First-principles data

interstitial H near the interface of SiO2 on Si(111), 0.1 Å into the amorphous SiO2 from interface 2, bonded to 2 Si at charge +1, bonded to 1 Si at charge -1, Fermi level at the VBM of Si, against H2 molecules / HISS (remark: one site in one model; not checked against measurements) / formation energy of the defect with charge q = +1: 0.35 eV / formation energy of the defect with charge q = 0: 1.48 eV / formation energy of the defect with charge q = -1: 2.64 eV
V_O near the a-HfO2/a-In3GaZn2O8 interface, at a depth of 2.0 Å in amorphous HfO2 from interface 1, with 2 Hf and 1 Zn nearest neighbors, EF = E_VBM of a-In3GaZn2O8, relative to molecular O2 / HSE06 (remark: one site in one model; a lower structure may be missing; not checked against measurements) / formation energy of the defect with charge q = +2: -0.56 eV
MoCl_ads on molybdenum (110) / r2SCAN+rVV10//rev-vdW-DF2 (remark: the same calculation in rev-vdW-DF2 missed its lab check) / formation energy E_f with respect to solid molybdenum and gaseous HCl and H2: -0.80 eV
F interstitial in 4:2:3 (In:Ga:Zn) amorphous In-Ga-Zn oxide, fluoride site at q = -1, bond lengths F–In 2.25 and 2.28 Å, F–Zn 2.29 Å, EF at the CBM, relative to ½F2 / DD-PBE0 (remark: a learned potential made the glass; not checked against measurements; one site in one model) / formation energy at charge -1: -3.42 eV
CH2C(O)CHCC(C)CC adsorbed on Ru(10-11) / rev-vdW-DF2 (remark: this method missed its lab check) / formation energy E_f with respect to gaseous CH4, H2O and H2: 8.49 eV
Cl interstitial in 4:1:1 (In:Ga:Zn) amorphous In-Ga-Zn oxide, at a site where it rests at charge -1 as a chloride ion, with Cl bonded to In at 2.61 Å, In at 2.65 Å, In at 2.91 Å, In at 2.92 Å, Fermi level at the conduction band minimum, against ½Cl2 / HSE06 (remark: a learned potential made the glass; not checked against measurements; one site in one model; includes a lasting rearrangement of the glass) / formation energy at charge -1: -0.08 eV
CH3CH(CH3)NCHCHNC(CH3)CH3 on the Al/Co-terminated (110) surface of CoAl / optB88-vdW//rev-vdW-DF2 (remark: the same calculation in rev-vdW-DF2 missed its lab check) / formation energy E_f with respect to gaseous CH4, NH3 and H2: 5.63 eV
molecule of O2 occupying an interstice in an amorphous oxide of Ga and Zn in the atomic ratio 1:1, located by a void, where at net charge 0 it sits as triplet molecular O2, one O free of metal bonds and the other forming a 2.39 Å Zn–O bond, electron chemical potential at the CBM, gaseous O2 as reference state / HSE06 (remark: a learned potential made the glass; not checked against measurements, and a related check on crystals missed; without dispersion; one site in one model) / formation energy at charge 0: 0.71 eV / formation energy at charge -1: -0.47 eV / formation energy at charge -2: -0.98 eV
CHCHCHCHCCHC adsorbed on Ni(111) / r2SCAN+rVV10//rev-vdW-DF2 (remark: the same calculation in rev-vdW-DF2 missed its lab check) / reaction energy of formation from gaseous CH4 and gaseous H2: 8.34 eV
SiHI2 adsorbed on Si-terminated CoSi2(111) / RPBE//rev-vdW-DF2 (remark: the same calculation in rev-vdW-DF2 missed its lab check; some starts fell apart, so it may be short-lived) / formation energy E_f with respect to gaseous HI, SiH4 and H2: -1.65 eV
Ta(CH3)4Cl/Al3Ta(110) (Al-terminated) / r2SCAN+rVV10//rev-vdW-DF2 (remark: the same calculation in rev-vdW-DF2 missed its lab check) / E_f (vs. Ta(s), CH4(g), HCl(g), H2(g)): 1.23 eV
SiClI2 on the Ni/Si-terminated (111) surface of NiSi / RPBE//rev-vdW-DF2 (remark: the same calculation in rev-vdW-DF2 missed its lab check) / E_form using HCl, SiH4, HI and H2 gases as references: -2.37 eV
O interstitial near the amorphous SiO2/amorphous InGaZnO4 interface, 3.2 Å into the amorphous InGaZnO4 from interface 2, bonded to 2 In + 1 O at charge +1, bonded to 3 In + 1 Zn at charge -2, Fermi level at the VBM of amorphous InGaZnO4, against O2 molecules / r2SCAN (remark: one site in one model; includes a wider rearrangement of the stack; not checked against measurements) / formation energy of the defect with charge q = +1: -0.16 eV / formation energy of the defect with charge q = 0: 0.40 eV
SiF_ads on rhodium (111) / RPBE//rev-vdW-DF2 (remark: the same calculation in rev-vdW-DF2 missed its lab check) / formation energy E_f with respect to gaseous HF, SiH4 and H2: -2.58 eV
CH3C(C)OH adsorbed at the Ru/Si-terminated (110) face of CsCl-type RuSi / rev-vdW-DF2 (remark: this method missed its lab check) / formation energy E_f with respect to gaseous CH4, H2O and H2: 3.10 eV
C2H5 adsorbed on Si-terminated ZrSi2(021) (axes c < a < b) / rev-vdW-DF2 (remark: this method missed its lab check) / reaction energy of formation from gaseous CH4 and gaseous H2: 0.28 eV
an interstitial O2 molecule in amorphous InGaZnO4 of low density (5.53 g/cm³), at a site beside a void where it rests at charge 0 as a triplet O2 molecule, with O bonded to no metal, and O bonded to no metal, Fermi level at the conduction band minimum, against O2 gas / DD-PBE0 (remark: a learned potential made the glass; not checked against measurements, and a related check on crystals missed; without dispersion; one site in one model; includes a lasting rearrangement of the glass) / formation energy at charge -1: -0.33 eV
C2H5_ads on platinum (111) / optB88-vdW//rev-vdW-DF2 (remark: the same calculation in rev-vdW-DF2 missed its lab check) / reaction energy of formation from gaseous CH4 and gaseous H2: 0.65 eV
incorporated water (one molecule, as H2O or two hydroxyls) in amorphous In-Ga-Zn-O with [In]:[Ga]:[Zn] = 1:2:1, at a site beside a void where it rests at charge 0 as two hydroxyls, with O bonded to Ga at 1.92 Å, Ga at 2.03 Å, and O bonded to Ga at 1.92 Å, Ga at 2.03 Å, Fermi level at the conduction band minimum, against water vapour / DD-PBE0 (remark: a learned potential made the glass; not checked against measurements, and a related check on crystals missed; without dispersion; one site in one model; includes a lasting rearrangement of the glass) / formation energy at charge 0: -0.90 eV
interstitial H near the interface of amorphous Al2O3 on amorphous InGa3Zn2O8, 1.3 Å into the amorphous InGa3Zn2O8 from interface 2, bonded to 1 O at charge +1, bonded to 1 Ga + 1 In at charge -1, Fermi level at the VBM of amorphous InGa3Zn2O8, against H2 molecules / HSE06 (remark: one site in one model; not checked against measurements) / formation energy of the defect with charge q = +1: -3.18 eV / formation energy of the defect with charge q = 0: 2.45 eV
O-O dimer formed by self-trapped holes (peroxide, defect charge +2) in an amorphous oxide with cation ratio In:Ga:Zn = 2:3:1, on atoms within a few Å of an O site at the top of the valence band, originally bonded to Ga at 1.89 Å, Zn at 2.12 Å, In at 2.24 Å, In at 2.33 Å, Fermi level at the conduction band minimum, against the perfect film / HSE06 (relaxed in HSE06) (remark: a learned potential made the glass; not checked against measurements, and a related check on crystals missed; one site in one model) / formation energy at charge +2: 4.18 eV
Ti(cyclo[CCHCHCHCH])Cp adsorbed on Si-terminated C54-TiSi2(111) / RPBE//rev-vdW-DF2 (remark: the same calculation in rev-vdW-DF2 missed its lab check) / formation energy E_f with respect to solid titanium and gaseous CH4 and H2: 11.69 eV
oxygen vacancy (V_O) in the vicinity of the HfO2/Si(001) interface, 3.2 Å into the amorphous HfO2 from interface 2, the lower (001) face of Si against HfO2, at a site bonded to 3 Hf, Fermi level at the VBM of Si, against O2 molecules / r2SCAN (remark: one site in one model; not converged with the cell's size; a lower structure may be missing; not checked against measurements) / formation energy of the defect with charge q = +2: 5.95 eV
F_i defect in amorphous In-Zn oxide, cation ratio In:Zn = 1:1, fluoride site at q = -1, bond lengths F–Zn 2.10 and 2.11 Å, F–In 2.29 Å, EF at the CBM, relative to ½F2 / HSE06 (remark: a learned potential made the glass; not checked against measurements; one site in one model) / formation energy at charge -1: -2.38 eV
ring fragment cyclo[C(CCH3)CCHCHCH] adsorbed on the Si-terminated NiSi2(111) facet / RPBE//rev-vdW-DF2 (remark: the same calculation in rev-vdW-DF2 missed its lab check) / reaction energy of formation from gaseous CH4 and gaseous H2: 9.58 eV
self-trapped holes (a peroxide at charge +2) in amorphous Ga-Zn oxide (Ga:Zn = 5:1), on atoms within a few Å of an O site at the top of the valence band, originally bonded to Ga at 1.90 Å, Ga at 1.90 Å, Zn at 2.07 Å, Ga at 2.29 Å, Fermi level at the conduction band minimum, against the perfect film / HSE06 (remark: a learned potential made the glass; not checked against measurements, and a related check on crystals missed; one site in one model) / formation energy at charge +2: 4.90 eV
adsorbed CH3CH2C on Si-terminated tetragonal MoSi2(112) / r2SCAN+rVV10//rev-vdW-DF2 (remark: the same calculation in rev-vdW-DF2 missed its lab check) / reaction energy of formation from gaseous CH4 and gaseous H2: 2.15 eV
IrF on the Al/Ir-terminated (110) surface of IrAl / optB88-vdW//rev-vdW-DF2 (remark: the same calculation in rev-vdW-DF2 missed its lab check) / formation energy E_f with respect to solid iridium and gaseous HF and H2: 0.70 eV
TiCpCl adsorbed on Al-terminated Al3Ti(110) / optB88-vdW//rev-vdW-DF2 (remark: the same calculation in rev-vdW-DF2 missed its lab check) / E_f (vs. Ti(s), CH4(g), HCl(g), H2(g)): 2.31 eV
nitrogen vacancy (V_N) in the vicinity of the Si3N4/Si(001) interface, 3.2 Å inside amorphous Si3N4 from interface 1, site with 3 bonds to Si, EF set at EV of Si, exchange with N2 molecules / r2SCAN (remark: one site in one model; the defect moves or rebonds away from this site; not checked against measurements) / formation energy of the defect with charge q = -1: 3.42 eV
CH3C(CH)CH3 adsorbed on W(110) / RPBE//rev-vdW-DF2 (remark: the same calculation in rev-vdW-DF2 missed its lab check) / reaction energy of formation from gaseous CH4 and gaseous H2: 3.33 eV
Co(CH3N(CH3)CH2CHN(CH3)CH3)/Co(0001) / RPBE//rev-vdW-DF2 (remark: the same calculation in rev-vdW-DF2 missed its lab check) / E_f (vs. Co(s), CH4(g), NH3(g), H2(g)): 8.71 eV